Simulation summary

Crystal  Space group  Theory  N(E<sub>F</sub>) [per eV per atom]
monoclinic Al<sub>3</sub>Mn<sub>4</sub>Sc<sub>2</sub>C<sub>3</sub>  C2/c, monoclinic  DFT-r2SCAN  0.37
tetragonal AgNi<sub>3</sub>Ca<sub>2</sub>Sb<sub>4</sub>  P-4m2, tetragonal  DFT-r2SCAN  0.37
MgNiSn3  C2/m  DFT-r2SCAN  0.37
Ti4AsTe5  C2/m  DFT-r2SCAN  0.45
tetragonal AlMo<sub>2</sub>B<sub>2</sub>  P4/mbm, tetragonal  DFT-r2SCAN  0.45
orthorhombic AlIrLa  Pbcm, orthorhombic  DFT-r2SCAN  0.45
monoclinic Pt<sub>6</sub>RuTa<sub>2</sub>  C2/m, monoclinic  DFT-r2SCAN  0.56
orthorhombic Ni<sub>4</sub>TaHf  Imma, orthorhombic  DFT-r2SCAN  0.41
tetragonal Rh<sub>2</sub>WMg  P4/mmm, tetragonal  DFT-r2SCAN  0.55
tetragonal Cu<sub>3</sub>PtSr<sub>2</sub>Sb<sub>4</sub>  P-4m2, tetragonal  DFT-r2SCAN  0.37
monoclinic ZnPt<sub>4</sub>Pd<sub>3</sub>  C2/m, monoclinic  DFT-r2SCAN  1.19
Co2Zn11  I-43m  DFT-r2SCAN  0.26
hexagonal GaFe<sub>6</sub>Mn  P-6m2, hexagonal  DFT-r2SCAN  0.67
tetragonal Au<sub>4</sub>Cu<sub>15</sub>Ge  P4/mmm, tetragonal  DFT-r2SCAN  0.32
orthorhombic Zn<sub>3</sub>Sc  Cmcm, orthorhombic  DFT-r2SCAN  0.41
cubic IrRh<sub>6</sub>Sc  Fm-3m, cubic  DFT-r2SCAN  0.78
monoclinic Pt<sub>8</sub>IrFe<sub>2</sub>  C2/m, monoclinic  DFT-r2SCAN  0.91
tetragonal ScBaP  P4/nmm, tetragonal  r2SCAN+rVV10  0.63
orthorhombic AuAg<sub>2</sub>Ba<sub>2</sub>  Amm2, orthorhombic  DFT-r2SCAN  0.52
tetragonal Sn<sub>3</sub>NiSr  I4mm, tetragonal  DFT-r2SCAN  0.34
rhombohedral Ga<sub>2</sub>CuMgSc<sub>4</sub>  R-3m, rhombohedral  DFT-r2SCAN  0.68
orthorhombic GaCr<sub>5</sub>V<sub>6</sub>  Immm, orthorhombic  DFT-r2SCAN  0.89
hexagonal Pt<sub>3</sub>Mg<sub>2</sub>Ba  P6/mmm, hexagonal  DFT-r2SCAN  0.38
hexagonal SnRhEr  P-62m, hexagonal  DFT-r2SCAN  0.53
monoclinic Rh<sub>2</sub>CoLa<sub>6</sub>  P2<sub>1</sub>/c, monoclinic  DFT-r2SCAN  1.01
triclinic Chevrel phase Mo<sub>6</sub>EuS<sub>8</sub>  -  DFT-r2SCAN  0.73
rhombohedral Ir<sub>3</sub>Y<sub>4</sub>  R-3m, rhombohedral  DFT-r2SCAN  0.45
Ca2MgAgN  P4/mmm  DFT-r2SCAN  0.44
tetragonal Cu<sub>2</sub>YGe<sub>2</sub>  P4/nmm, tetragonal  DFT-r2SCAN  0.35
cubic SnSc<sub>3</sub>B  Pm-3m, cubic  DFT-r2SCAN  0.24
monoclinic SnIn<sub>3</sub>Mg  P2<sub>1</sub>/c, monoclinic  DFT-r2SCAN  0.40
orthorhombic RhAs  Pnma, orthorhombic  DFT-r2SCAN  0.43